First-principles data

r²SCAN predicts that Pd_Pb in PbO2 [Pnma] (substituted fraction x = 1/8) (remark: doubtful: the average over energy may be far from the value at the Fermi level itself, and can even change the other way) has a density of states within about 0.4 eV of the Fermi level of 0.256 states/eV per atom.

r2SCAN+SOC predicts that Zn_Pt in α-Pt2Si (dopant: Zn, 12.5%) has a density of states within about 0.4 eV of the Fermi level of 0.323 states/eV per atom.

rVV10 gives Fe substituting for Co in CoTe [P4/nmm] (1 in 16) a density of states within about 0.4 eV of the Fermi level of 1.015 states/eV per atom, a spin polarisation near the Fermi level of 1.08 %, a net spin moment of the cell of 1.591 μB and a largest spin moment on one atom of 2.028 μB.

r2SCAN+SOC predicts that Ir3RhIn4 [I4/mmm] has a density of states within about 0.4 eV of the Fermi level of 0.444 states/eV per atom.

r²SCAN gives neutral O_i in Pt5Cu7 [C2/m] (36-atom simulation cell) a density of states within about 0.4 eV of the Fermi level of 0.626 states/eV per atom.

OFR2 gives P_S (3-fold site) in Chevrel-phase SrMo6S8 (substituted fraction x = 1/16) a density of states within about 0.4 eV of the Fermi level of 0.502 states/eV per atom.

HSE06 predicts that ScZr2Au6 [C2/m] has a density of states within about 0.4 eV of the Fermi level of 0.314 states/eV per atom.

PBEsol predicts that La6NSe3S2 [C2/m] has a density of states within about 0.4 eV of the Fermi level of 0.447 states/eV per atom, a shear modulus (Hill average) of 44.51 GPa, a Young's modulus (Hill average) of 113.7 GPa, a Poisson's ratio (Hill average) of 0.278, a longitudinal speed of sound in a polycrystal of 4.740 km/s and a transverse speed of sound in a polycrystal of 2.630 km/s.

r2SCAN+D3(BJ) predicts that neutral V_S (site 3 of 4) in Hf2ZrTaS8 [P2/m] (24-atom simulation cell) has a density of states within about 0.4 eV of the Fermi level of 0.424 states/eV per atom.

HSE12 predicts that a neutral Ga vacancy (13-fold site) in LaRh2NiGa4 [R-3m] (32-atom cell) has a density of states within about 0.4 eV of the Fermi level of 0.291 states/eV per atom.

r²SCAN predicts that Nb_Ta (8-fold site) in TaMo [I4/mmm] (substituted fraction x = 1/16) has a density of states within about 0.4 eV of the Fermi level of 0.642 states/eV per atom.

r2SCAN+SOC gives neutral Zr_Ir in Zr3IrN [Cmcm] (30-atom simulation cell) a density of states within about 0.4 eV of the Fermi level of 0.590 states/eV per atom.

OFR2 gives HfIrCoGa [F-43m] a density of states within about 0.4 eV of the Fermi level of 0.290 states/eV per atom, a spin polarisation near the Fermi level of 82.09 % and a largest spin moment on one atom of 1.059 μB.

WC gives Ag2Ga [P-62m] a density of states within about 0.4 eV of the Fermi level of 0.319 states/eV per atom.

PBEsol predicts that a neutral Sb interstitial in Sc4C2SbP [P-6m2] (32-atom cell) has a density of states within about 0.4 eV of the Fermi level of 0.234 states/eV per atom.

MS-PBEl predicts that NbMoS3Se [P1] has a density of states within about 0.4 eV of the Fermi level of 0.531 states/eV per atom.

HSE06 gives Ga substituting for Sb in ZrPd2Sb [P63/mmc] (1 in 8) a density of states within about 0.4 eV of the Fermi level of 0.416 states/eV per atom.

HSE12s gives Co2ZrSi2 [I4/mmm] a density of states within about 0.4 eV of the Fermi level of 0.285 states/eV per atom.

PBEsol gives Se_P in Al3N2P [I-4m2] (substituted fraction x = 1/9) a density of states within about 0.4 eV of the Fermi level of 0.077 states/eV per atom.

PBEsol predicts that Y6Sb5Se [C2/m] has a density of states within about 0.4 eV of the Fermi level of 0.233 states/eV per atom.

r²SCAN predicts that GaAlAs2 [Cm] has a density of states within about 0.4 eV of the Fermi level of 0.345 states/eV per atom.

LDA predicts that Hf2Zr4AgAu [P4/mmm] has a density of states within about 0.4 eV of the Fermi level of 0.869 states/eV per atom.

r²SCAN predicts that S_Se (site 4 of 4) in TiMoSe2Te2 [P3m1] (substituted fraction x = 1/12) has a density of states within about 0.4 eV of the Fermi level of 0.419 states/eV per atom.

HSE06 gives Zn_Tl in DyTl3 [Pm-3m] (substituted fraction x = 1/24) (remark: doubtful: the cells may be in different spin or electronic states, so their differences needn't come from the stated change) a density of states within about 0.4 eV of the Fermi level of 0.285 states/eV per atom, a spin polarisation near the Fermi level of 0.51 %, a net spin moment of the cell of 40.86 μB and a largest spin moment on one atom of 5.097 μB.